Task: estimate the GGA-PBEsol result for ordered CaPbSb0.5P0.5As (space group #1) (remark: doubtful: the gap is so narrow that the bands may be inverted).
Answer: electron band mass 0.68 m_e

Task: estimate the r²SCAN result for Pb4S2Se3Sn (space group #160) (remark: doubtful).
Answer: electron band mass 0.14 m_e

Q: What does r²SCAN+rVV10 give for Mg3NiO4 (space group #65) (remark: doubtful)?
A: The electron band mass is 1.85 m_e.

Task: estimate the PBEsol+D3(BJ) result for dibarium trisilicate (Ba2Si3O8) (space group #4) (+1.5% biaxial strain in the (001) plane, other dimensions held).
Answer: electron band mass 0.44 m_e

Task: estimate the TASK result for ordered AlAs0.2Sb0.8 (space group #82) (remark: doubtful).
Answer: electron band mass 0.34 m_e

Task: estimate the rev-vdW-DF2 result for SiF4 (space group C2/c).
Answer: electron band mass 0.64 m_e

Task: estimate the HSE result for CsHI2 (space group #140).
Answer: electron band mass 0.65 m_e

Task: estimate the r²SCAN result for AgC2N3 (space group Pnma) (at 2 GPa) (remark: doubtful).
Answer: electron band mass 0.71 m_e

Task: estimate the BEEF-vdW result for cesium manganese tribromide (CsMnBr3) (space group #194) (remark: not the ground state).
Answer: electron band mass 1.97 m_e

Q: What does TASK give for Al3O7P (space group #160)?
A: The electron band mass is 0.47 m_e.

Task: estimate the r²SCAN result for AlFeH6Na (space group #149) (+1.5% biaxial strain in the (0001) plane, other dimensions held).
Answer: electron band mass 1.09 m_e

Q: What does r²SCAN give for ordered Rb0.8Na0.2H (space group #166) (remark: doubtful)?
A: The electron band mass is 0.50 m_e.

Task: estimate the HSE result for hafnium diselenide (HfSe2) (space group #137).
Answer: electron band mass 0.42 m_e

Task: estimate the HSE06+D3(BJ) result for C2I4O2Pt2 (space group C2/c) (+0.8% biaxial strain in the (010) plane) (remark: doubtful).
Answer: electron band mass 1.67 m_e

Task: estimate the r²SCAN result for zinc pyroarsenate (Zn2As2O7) (space group #2).
Answer: electron band mass 0.32 m_e

Task: estimate the rVV10 result for C12H14N4O6Zn (space group #2) (at 0.5 GPa).
Answer: electron band mass 1.82 m_e